| formula | space group | system | functional | remark | result |
|---|---|---|---|---|---|
| NbLaSr2O6 | C2/m | - | r2SCAN meta-GGA | - | calculated band gap 3.66 eV |
| ScGa2AlN4 | Cmmm | +1% biaxial strain in the (010) plane | TPSS | - | volume 9.9 Å³ per atom |
| MoNb2HfO6 | R3 | with the lattice vectors of HfV2MoO6 | PBEsol+DMFT | - | largest lasting moment of a d shell in the paramagnet 0.555 μB; largest instantaneous moment of a d shell 1.625 μB; mass enhancement of the quasiparticles 1.407 |
| 1T-NbTe2 | P-3m1 | +0.75% uniaxial strain along [11-20] | r²SCAN+D3(BJ) | - | lowest optical phonon at the zone centre (negative if imaginary) 112.2 cm⁻¹ |
| Rb2AgAuTe2 | P-6m2 | on the lattice of K2AgAuTe2 | N12 | without LO-TO splitting | highest zone-center phonon 147 cm⁻¹ |
| AsP | P-3m1 | - | optB88-vdW | - | density of states within about 0.4 eV of the Fermi level 0.130 states/eV per atom |
| BaNbP2O8 | C2/m | - | MACE-MPA-0 (machine-learned potential) | - | shear modulus (Hill average) 30.01 GPa; Young's modulus (Hill average) 77.43 GPa; Poisson's ratio (Hill average) 0.290; longitudinal speed of sound in a polycrystal 5.183 km/s; transverse speed of sound in a polycrystal 2.819 km/s; elastic Debye temperature 376.4 K |
| scheelite-type scandium vanadate | - | (001) in-plane biaxial strain of -1.5% | r²SCAN+D3(BJ) | - | energy relative to the unstrained cell 5.551 meV/atom; mean in-plane stress, positive in tension -5.864 GPa |
| TaSrN2 | R-3m | with the lattice vectors of CaTaN2 | DFT (PBEsol) | - | density of states within about 0.2 eV of the Fermi level 0.317 states/eV per atom; mean Fermi velocity 6.139 10⁵ m/s |
| InZn3Rh4V4 | I4mm | - | r2SCAN meta-GGA | - | formation energy -0.36 eV per atom |
| HfScO2 | P63/mmc | with the lattice vectors of ScHfN2 | OFR2 | - | density of states within about 0.2 eV of the Fermi level 0.434 states/eV per atom |
| SnMoS3Se | C2/m | with the lattice vectors of ZrSnS3Se | mBEEF | - | calculated band gap 0.00 eV |